Calculated properties

r2SCAN meta-GGA run on Ti1 Zn3 Zr2 [P4/mmm, #123] finished: lattice constant a = 3.245 Å, lattice constant c = 9.845 Å, density = 6.830 g/cm³, mean distance to the nearest neighbour = 2.787 Å, shortest distance between two atoms = 2.711 Å
r2SCAN meta-GGA run on Br3 Cu2 Hg1 I1 [P1, #1] finished: lattice constant a = 5.970 Å, lattice constant b = 5.971 Å, lattice constant c = 7.011 Å
r2SCAN meta-GGA run on B4 Y1 [P4/mbm, #127], S_B (site 2 of 3), S doping level: 3.12% finished: lattice constant a = 7.130 Å, lattice constant c = 4.066 Å, mean distance from the doped site to its 3 nearest neighbours = 1.873 Å, change in volume per atom = 1.984 %
r2SCAN meta-GGA run on Hg3 Se4 Tl2 [C2/c, #15], S_Se (site 1 of 2), sublattice concentration 1/16 finished: lattice constant a = 12.25 Å, lattice constant b = 6.955 Å, lattice constant c = 13.63 Å, mean distance from the doped site to its 2 nearest neighbours = 2.483 Å, change in volume per atom = -0.539 %
r2SCAN meta-GGA run on Cu1 Hf1 Se3 Tl1 [Cmcm, #63], Cd_Tl, Cd doping level: 25% finished: lattice constant a = 3.836 Å, lattice constant b = 14.51 Å, lattice constant c = 10.14 Å, mean distance from the doped site to its 12 nearest neighbours = 3.501 Å, change in volume per atom = -1.651 %
r2SCAN meta-GGA run on In4Ga4As3Sb5 [P1], P substituting for As (site 2 of 2), 1 in 6 finished: lattice constant a = 6.199 Å, lattice constant b = 8.677 Å, lattice constant c = 9.731 Å, mean distance from the doped site to its 4 nearest neighbours = 2.504 Å, change in volume per atom = -0.679 %
r2SCAN meta-GGA run on Co1 Sc1 Si2 Ti1 [C2/m, #12] finished: lattice constant a = 9.522 Å, lattice constant b = 3.885 Å, lattice constant c = 9.178 Å, density = 4.674 g/cm³, mean distance to the nearest neighbour = 2.409 Å, β of the conventional cell = 119.5 °
DFT (PBEsol) run on As1 In5 Sb4 [C2/m, #12] finished: lattice constant a = 7.240 Å, lattice constant b = 4.180 Å, lattice constant c = 17.66 Å
DFT (PBEsol) run on filled skutterudite CeRu₄P₁₂ finished: lattice constant a = 8.007 Å; vs expt.: a = 8.038 Å (filled skutterudite)
r2SCAN meta-GGA run on As3 Cd1 Sb1 Sn2 Zn1 [P1, #1] finished: lattice constant a = 6.106 Å, lattice constant b = 6.119 Å, lattice constant c = 7.419 Å, density = 5.579 g/cm³, mean distance to the nearest neighbour = 2.561 Å, mean distance from Cd to its 4 nearest neighbours = 2.685 Å
r2SCAN meta-GGA run on S2 Te1 Zn3 [P3m1, #156] finished: lattice constant a = 3.988 Å, lattice constant c = 9.772 Å
r2SCAN meta-GGA run on As1 Bi1 Sr2 Zn1 [Cmc2₁, #36], Se_Bi, sublattice concentration 1/6 finished: lattice constant a = 4.430 Å, lattice constant b = 18.72 Å, lattice constant c = 7.404 Å, mean distance from the doped site to its 2 nearest neighbours = 2.546 Å, change in volume per atom = -1.318 %
r2SCAN meta-GGA run on Ba4 Se1 Te3 [Pmmm, #47], Bi_Te (site 2 of 2), sublattice concentration 1/12 finished: lattice constant a = 4.890 Å, lattice constant b = 6.997 Å, lattice constant c = 9.925 Å, mean distance from the doped site to its 6 nearest neighbours = 3.530 Å, change in volume per atom = 0.532 %
r2SCAN meta-GGA run on TlGeVCl6 [P312] finished: lattice constant a = 6.527 Å, lattice constant c = 6.995 Å
r2SCAN meta-GGA run on Au12 In1 Mg3 [P4/mmm, #123] finished: lattice constant a = 4.095 Å, lattice constant c = 16.77 Å
HSE06 hybrid DFT run on Bi1 N1 O5 Sr1 [P1, #1] finished: lattice constant a = 5.693 Å, lattice constant b = 14.69 Å, lattice constant c = 5.832 Å
r2SCAN meta-GGA run on Ba3 Ca1 Pd1 [R3̄m, #166], La_Ca, sublattice concentration 1/7 finished: lattice constant a = 8.939 Å, lattice constant c = 10.95 Å, mean distance from the doped site to its 12 nearest neighbours = 4.442 Å, change in volume per atom = -0.353 %
DFT (PBEsol) run on Cu1 N6 O12 Pb1 Tl2 [Fmmm, #69] finished: lattice constant a = 10.64 Å, lattice constant b = 10.64 Å, lattice constant c = 10.64 Å
r2SCAN meta-GGA run on Al1 N2 Sc1 [P3m1, #156] finished: lattice constant a = 3.305 Å, lattice constant c = 10.47 Å, density = 3.351 g/cm³, mean distance to the nearest neighbour = 1.953 Å, shortest distance between two atoms = 1.876 Å
r2SCAN meta-GGA run on Mg2 Sc2 Zr1 [Fmmm, #69] finished: lattice constant a = 4.608 Å, lattice constant b = 4.624 Å, lattice constant c = 22.04 Å, density = 3.249 g/cm³, mean distance to the nearest neighbour = 3.146 Å, mean distance from Zr to its 12 nearest neighbours = 3.214 Å
r2SCAN meta-GGA run on Ga2 In6 Sr1 [P4/mmm, #123] finished: lattice constant a = 4.555 Å, lattice constant c = 11.09 Å
r2SCAN+rVV10 run on S2 Sn1 [R3̄m, #166], Ge_Sn (site 1 of 2), sublattice concentration 1/12 finished: lattice constant a = 3.643 Å, lattice constant c = 53.63 Å, mean distance from the doped site to its 6 nearest neighbours = 2.460 Å, change in volume per atom = -1.146 %
DFT (PBEsol) run on Co5 Pd3 [I4/mmm, #139], Zn_Co (next to 8 Co and 4 Pd), sublattice concentration 1/20 finished: lattice constant a = 5.177 Å, lattice constant c = 7.323 Å, mean distance from the doped site to its 12 nearest neighbours = 2.648 Å, change in volume per atom = 0.666 %
r2SCAN meta-GGA run on Al3 Co1 Ir1 Ni1 [Amm2, #38] finished: lattice constant a = 2.923 Å, lattice constant b = 4.119 Å, lattice constant c = 12.33 Å
HSE06 hybrid DFT run on triclinic CaSi₂O₅, In_Si (site 5 of 5), sublattice concentration 1/8 finished: lattice constant a = 6.688 Å, lattice constant b = 7.324 Å, lattice constant c = 7.730 Å, mean distance from the doped site to its 4 nearest neighbours = 2.010 Å, change in volume per atom = 5.881 %
DFT (PBEsol) run on Ge1 Mn1 Y1 [P4/nmm, #129] finished: lattice constant a = 3.924 Å, lattice constant c = 7.130 Å, density = 6.550 g/cm³, mean distance to the nearest neighbour = 2.621 Å, shortest distance between two atoms = 2.482 Å
r2SCAN meta-GGA run on As2 S2 Ti7 [Imm2, #44], O_S, sublattice concentration 1/6 finished: lattice constant a = 3.320 Å, lattice constant b = 12.93 Å, lattice constant c = 7.732 Å, mean distance from the doped site to its 8 nearest neighbours = 2.446 Å, change in volume per atom = -1.491 %
r2SCAN meta-GGA run on Hf2NbSiC4 [Pmc21] finished: lattice constant a = 3.396 Å, lattice constant b = 6.101 Å, lattice constant c = 10.72 Å
DFT (PBEsol) run on Co3 Si1 [I4/mmm, #139] finished: lattice constant a = 3.525 Å, lattice constant c = 6.613 Å, density = 8.281 g/cm³, mean distance to the nearest neighbour = 2.416 Å, shortest distance between two atoms = 2.416 Å
r2SCAN meta-GGA run on CaCu2GeS4 [I-42m], Cl substituting for S, 1 in 16 finished: lattice constant a = 5.847 Å, lattice constant c = 9.742 Å, mean distance from the doped site to its 3 nearest neighbours = 2.623 Å, change in volume per atom = 1.936 %
r2SCAN meta-GGA run on Zr2Ti2Cr3N7 [R3m], C substituting for N (site 1 of 7), 4.76% C finished: lattice constant a = 3.069 Å, lattice constant c = 51.61 Å, mean distance from the doped site to its 6 nearest neighbours = 2.151 Å, change in volume per atom = 0.323 %
r2SCAN meta-GGA run on chalcopyrite CuInS₂ [I4̄2d, #122], Nb_In, sublattice concentration 1/8 finished: lattice constant a = 5.510 Å, lattice constant c = 11.12 Å, mean distance from the doped site to its 4 nearest neighbours = 2.425 Å, change in volume per atom = -0.561 %